Computed values

| Compound | Symmetry | System | Functional | Remark | Result |
|---|---|---|---|---|---|
| tetragonal RaFAt | P4/nmm | - | HSE06 hybrid DFT | - | volume 33.4 Å³ per atom |
| tetragonal Cr2B | - | substitutional S on the B site (S_B), on 1 of 8 sublattice sites | DFT (PBEsol) | - | density of states within about 0.4 eV of the Fermi level 0.850 states/eV per atom |
| Nb3WMo2 | Cmmm | neutral Nb vacancy (next to 4 Nb and 4 W), 24-atom cell | DFT (PBEsol) | - | density of states within about 0.4 eV of the Fermi level 0.764 states/eV per atom |
| PtPd3P | C2/m | - | N12 | - | formation energy -0.45 eV per atom |
| Hf3PtS8 | - | two-dimensional (2D) nanosheet | r2SCAN meta-GGA | - | ionization energy 6.56 eV |
| Mg2Cr2O7 | - | (110)-oriented slab, ≈15-Å-thick layer with the outermost O substituted by S, indices in the ordered crystal's lattice basis | HISS | doubtful: the cells may be in different spin or electronic states, so their differences needn't come from the stated change | theoretical band gap 0.62 eV |
| orthorhombic BeZnS2 | Pna2_1 | neutral Zn vacancy (V_Zn), 32-atom simulation cell, with respect to the elemental phases | HSE06 hybrid DFT | doubtful: it includes the strain energy of another functional's geometry | formation energy 5.27 eV |
| YbBi2O4I | P4/mmm | neutral O vacancy, 32-atom cell | r2SCAN meta-GGA | doubtful | density of states within about 0.4 eV of the Fermi level 1.807 states/eV per atom |
| monoclinic CdHg2SSe2 | Cm | substitutional As on the S site (As_S), on 1 of 6 sublattice sites | r2SCAN meta-GGA | doubtful | net spin moment of the cell 0.499 μB; largest spin moment on one atom 0.105 μB |
| trigonal ZrTaSe2Te2 | P-3m1 | - | v2-sregTM | - | density of states within about 0.4 eV of the Fermi level 0.409 states/eV per atom |
| tetragonal In2GaP2Sb | I-4m2 | substitutional Pb on the In site (Pb_In), on 1 of 10 sublattice sites | r2SCAN meta-GGA | - | theoretical gap between filled and empty levels 0.000 eV |
| U2Ni3Al | P63/mmc | (10-10) surface, 8.9 Å film | DFT (PBEsol) | - | density of states within about 0.2 eV of the Fermi level 1.872 states/eV per atom; spin polarisation near the Fermi level 24.77 %; largest spin moment on one atom 0.769 μB |
| monoclinic BaPb2Zr3O9 | C2 | - | LAK | doubtful: it includes the strain energy of another functional's geometry | energy of mixing from PbZrO3 and BaZrO3 in the Amm2 structure 3.615 meV/atom |
| monoclinic Ca2Nb2O7 | C2/m | (110)-oriented surface, film thickness 10.9 Å | HSE06 hybrid DFT | - | mean distance to the nearest neighbour 1.917 Å; distance between the film's outermost nuclei 9.962 Å; shortest distance between two atoms 1.807 Å |
| tetragonal Tl4PbTe3 | I4/mcm | substitutional Br on the Te site (Br_Te) (8-fold site), on 1 of 12 sublattice sites | rMS-RPBEl | doubtful | substitution energy -0.19 eV |
| cubic TiVCrMn | F-43m | (110)-oriented surface, film thickness 4.1 Å | DFT-LDA | - | density of states within about 0.2 eV of the Fermi level 1.499 states/eV per atom |